With r2SCAN, we obtain for the (110) surface of TiNi3Zn2 [P4/mmm] (7.7 Å film) a theoretical band gap of 0.00 eV.
With r2SCAN, we obtain for Cd2SSeTe4Zn4 [Cm, no. 8] a theoretical band gap of 0.99 eV.